coincidence interface of Si-terminated NiSi2(111) with Ta-terminated WC-type TaN(0001), matched at 7:12 surface cells, rotated by 10.9°, TaN strained by -1% and -1% by RPBE (remark: not checked against measurements; an idealized interface) => work of separation on the NiSi₂ side of the interface, with the NiSi₂ interfacial layer left behind 1.57 J/m²